DFT results

SrCuMgGaS4 (P31, #144) by r²SCAN => formation energy per atom -1.3 eV per atom